the reaction Ru(acac)3* → Ru(CH3C(O)CHC(CH2)O)(acac)2* + H* on Ru(0001) precovered with 0.6 acac per nm², 1.59 nm² cell, acac: acetylacetonate | r²SCAN+rVV10//rev-vdW-DF2 (remark: the same calculation in rev-vdW-DF2 missed its lab check on clean surfaces' barriers) | activation barrier from the adsorbed reactant: 0.05 eV | energy of the transition state less that on the clean surface, both relative to the gas: 0.10 eV
Mo(C₆H₆)(CO)₂* → Mo(CO)₂* + C₆H₆* on Mo(110) | optB88-vdW//rev-vdW-DF2 (remark: the same calculation in rev-vdW-DF2 missed its lab check; a much lower path may exist; DFT didn't follow the whole path) | activation barrier from the adsorbed reactant: 2.37 eV
decomposition step of surface-bound cyclic CH₂CH₂CH₂CH₂CH₂CH to cyclic CH₂CH₂CH₂CH₂CHCH plus adsorbed H on Rh(211) | optB88-vdW//rev-vdW-DF2 (remark: the same calculation in rev-vdW-DF2 missed its lab check) | activation barrier from the adsorbed reactant: 0.24 eV
reaction H2* → 2 H* on Si-terminated tetragonal MoSi2(112) precovered with 12.1 Si per nm², 1.24 nm² cell | r²SCAN+rVV10//rev-vdW-DF2 (remark: the same calculation in rev-vdW-DF2 missed its lab check on clean surfaces' barriers; the surface itself rearranges; the layer rearranges into a lower form than its reference) | activation barrier from the adsorbed reactant: 0.46 eV | reverse activation barrier from the separately adsorbed products: 2.05 eV | energy of the transition state relative to the gas-phase reactant: 0.40 eV
the reaction Ir(hfac)(CO)* → Ir(hfac)* + CO* on Ir(211), hfac: hexafluoroacetylacetonate | r²SCAN+rVV10//rev-vdW-DF2 (remark: the same calculation in rev-vdW-DF2 missed its lab check) | activation barrier from the adsorbed reactant: 0.27 eV